Simulation summary

PBEsol on HSE06 geometries gives an O vacancy (charge 0; 0.5 Å into the monoclinic HfO2 from the interface; nearest its centre are Si at 1.7 Å, Hf at 2.1 Å and O at 2.4 Å) in a stack of m-phase HfO₂(001) on an amorphous SiO₂ layer (remark: atoms' shifts narrowly missed their lab check; one small model of the interface) an initial-state O 1s BE shift due to the defect for the atom with the lower of 2 distinct values 3.1 Å from its center of -1.00 eV, a defect-induced O 1s BE shift without final-state effects (one atom 3.1 Å from the defect center, higher signed value of the 2 site types there) of 0.05 eV, a defect-induced initial-state O 1s core-level shift for one atom 3.4 Å from the defect center of -0.02 eV, a defect-induced initial-state Hf 4f core-level shift for one atom 3.6 Å from the defect center of 0.11 eV and a defect-induced initial-state O 1s core-level shift for one atom 3.7 Å from the defect center of -0.02 eV.
PBEsol on HSE06 geometries gives interstitial C (charge -1; spin moment 1 μB; 1.8 Å into the amorphous SiO2 from the interface at the C face (000-1) of 4H-SiC; nearest its centre are C at 0.0 Å, O at 1.4 Å and Si at 1.8 Å) in a stack of SiO2 on the polar faces of 4H-SiC (remark: atoms' shifts narrowly missed their lab check; one small model of the interface) a defect-induced initial-state O 1s core-level shift for one atom 1.4 Å from the defect center of -0.30 eV, a defect-induced initial-state Si 2p core-level shift for one atom 1.8 Å from the defect center of -1.26 eV, a defect-induced initial-state Si 2p core-level shift for one atom 1.9 Å from the defect center of -1.02 eV, a defect-induced initial-state Si 2p core-level shift for one atom 2.4 Å from the defect center of -0.97 eV, an initial-state O 1s BE shift due to the defect for the atom with the lower of 2 distinct values 2.5 Å from its center of -1.49 eV and a defect-induced O 1s BE shift without final-state effects (one atom 2.5 Å from the defect center, higher signed value of the 2 site types there) of -1.29 eV.
PBEsol on r2SCAN geometries predicts that Al on Ti's site (in the electrode's outer plane; nearest its centre are Al at 0.0 Å, O at 1.8 Å and N at 2.0 Å) in a stack of TiN(001)/monoclinic HfO₂(010)/TiN(001) capacitor with excess oxygen (3.7 atoms/nm²) (remark: atoms' shifts narrowly missed their lab check; one small model of the interface) has a defect-induced initial-state O 1s core-level shift for one atom 1.8 Å from the defect center of -0.19 eV, a defect-induced N 1s XPS binding energy shift in the initial-state approximation, averaged over 2 atoms located 2.0 Å from the center of the defect of -0.28 eV, a defect-induced initial-state N 1s core-level shift for one atom 2.1 Å from the defect center of -0.24 eV, a defect-induced initial-state N 1s core-level shift for one atom 2.2 Å from the defect center of -0.22 eV, a defect-induced initial-state N 1s core-level shift for one atom 2.3 Å from the defect center of -0.28 eV and a defect-induced Ti 2p XPS binding energy shift in the initial-state approximation, averaged over 2 atoms located 2.9 Å from the center of the defect of 0.03 eV.
PBEsol on HSE06 geometries gives an O vacancy with added 2 F (charge 0; 2.9 Å into the amorphous InGaZnO4 from the interface; nearest its centre are F at 1.1 Å, F at 1.3 Å and Ga at 2.0 Å) in a stack of amorphous SiO₂ on an amorphous InGaZnO₄ substrate (structural model 2) (remark: atoms' shifts narrowly missed their lab check; one small model of the interface; includes a wider rearrangement of the stack) an initial-state ΔBE(O 1s) due to the defect (single atom, highest ΔBE of 3 site types 3.3 Å from defect center) of 0.07 eV, a defect-induced initial-state O 1s core-level shift for one atom 3.4 Å from the defect center of 0.26 eV, a defect-induced initial-state Zn 2p core-level shift for one atom 3.4 Å from the defect center of 0.07 eV, a defect-induced initial-state O 1s core-level shift for one atom 3.8 Å from the defect center of -0.01 eV, a defect-induced initial-state O 1s core-level shift for one atom 3.9 Å from the defect center of 0.18 eV and a defect-induced O 1s XPS binding energy shift in the initial-state approximation, averaged over 2 atoms located 4.0 Å from the center of the defect of -0.14 eV.
PBEsol on HSE06 geometries predicts that an O vacancy (charge 0; 0.3 Å into the Si from the interface; nearest its centre are Si at 1.4 Å, Si at 1.5 Å and O at 2.5 Å) in a stack of SiO2 on Si(001) under 1.5% biaxial tension (remark: atoms' shifts narrowly missed their lab check; one small model of the interface) has a defect-induced initial-state O 1s core-level shift for one atom 4.2 Å from the defect center of 0.03 eV and a defect-induced initial-state Si 2p core-level shift for one atom 4.2 Å from the defect center of 0.00 eV.
PBEsol on HSE06 geometries gives a Si vacancy (charge 0; 1.8 Å into the Si from the interface; nearest its centre are O at 1.2 Å, Si at 2.2 Å and Si at 2.3 Å) in a stack of Si₄O₅N₂-on-silicon system with (001) substrate orientation (remark: atoms' shifts narrowly missed their lab check; one small model of the interface; atoms move off their sites) a defect-induced initial-state O 1s core-level shift for one atom 1.2 Å from the defect center of 0.12 eV, a defect-induced initial-state Si 2p core-level shift for one atom 2.2 Å from the defect center of 0.61 eV, a defect-induced initial-state Si 2p core-level shift for one atom 2.3 Å from the defect center of -1.11 eV, a defect-induced initial-state Si 2p core-level shift for one atom 2.4 Å from the defect center of 0.22 eV, a defect-induced initial-state O 1s core-level shift for one atom 3.1 Å from the defect center of 0.19 eV and a defect-induced initial-state Si 2p core-level shift for one atom 3.6 Å from the defect center of -0.03 eV.
PBEsol on HSE06 geometries predicts that an O vacancy (charge +2; 0.6 Å into the amorphous Al2O3 from the interface; nearest its centre are O at 2.5 Å, Al at 2.6 Å and O at 2.7 Å) in a stack of amorphous Al₂O₃ film on amorphous SiO₂ (remark: atoms' shifts narrowly missed their lab check; one small model of the interface) has a defect-induced initial-state O 1s core-level shift for one atom 3.6 Å from the defect center of 0.87 eV, an initial-state ΔBE(Al 2p) due to the defect (avg. of 2 atoms, lower ΔBE of 2 site types 3.7 Å from defect center) of 0.94 eV, a defect-induced Al 2p BE shift without final-state effects (one atom 3.7 Å from the defect center, higher signed value of the 2 site types there) of 1.05 eV and a defect-induced initial-state O 1s core-level shift for one atom 3.8 Å from the defect center of 0.71 eV.
PBEsol on HSE06 geometries predicts that a Si dangling bond (backed by three Si) (charge -1; 0.5 Å into the Si from the Si/SiO2 interface at the channel's upper face; nearest its centre are Si at 0.0 Å, Si at 2.3 Å and Si at 2.3 Å) in a stack of HfO2/nitrided SiO2 on Si(001) (remark: atoms' shifts narrowly missed their lab check; one small model of the interface) has a defect-induced initial-state O 1s core-level shift for one atom 3.1 Å from the defect center of -1.28 eV, a defect-induced initial-state O 1s core-level shift for one atom 3.3 Å from the defect center of -0.76 eV, a defect-induced initial-state Si 2p core-level shift for one atom 3.5 Å from the defect center of -0.26 eV, a defect-induced initial-state Si 2p core-level shift for one atom 3.6 Å from the defect center of -0.09 eV, a defect-induced initial-state Si 2p core-level shift for one atom 3.7 Å from the defect center of -0.73 eV and a defect-induced initial-state O 1s core-level shift for one atom 3.7 Å from the defect center of -0.36 eV.